DFT results

[PBEsol+DMFT] WNb2S6 (space group C2/m): maximum long-time d-shell magnetic moment in the paramagnetic phase = 0.080 μ_B, maximum equal-time d-shell moment = 1.664 μ_B, QP mass enhancement = 1.039
[TM] GaPdLaN (space group P4/nmm), neutral Pd vacancy (V_Pd), supercell of 32 atoms: density of states within about 0.4 eV of the Fermi energy = 0.367 states/eV per atom
[PBEsol+DMFT] V3MnO8 (space group C2) (remark: not the ground state): maximum long-time d-shell magnetic moment in the paramagnetic phase = 4.645 μ_B, maximum equal-time d-shell moment = 4.684 μ_B
[hybrid DFT (HSE06)] GaZnFe4 (space group C2/m), (100) surface plane, 3.5 Å thin film (remark: doubtful): E_vac − EF = 3.33 eV
[DFT (PBEsol)] Ca5Sr4Ba4 (space group I4/m), (100) surface plane, 14.8 Å thin film: density of states within about 0.2 eV of the Fermi energy = 1.425 states/eV per atom
[SOGGA] AlIn2N2As (space group Imm2), (100) surface plane, 5.5 Å thin film (remark: doubtful: it includes the strain energy of another functional's geometry): surface energy = 1.09 J/m²
[vdW-DF] LaLi2NaP2 (space group P-3m1), Hg at the Li position (Hg_Li), 1 out of 18: calculated maximum bandgap in the neighbourhood of the Fermi energy = 0.806 eV, calculated energy of the lowest unoccupied state relative to the highest occupied state = 0.000 eV
[hybrid DFT (HSE06)] VTlK2Se4 (space group I-42m), (001) surface plane, 7.6 Å thin film: calculated Eg^dir = 2.382 eV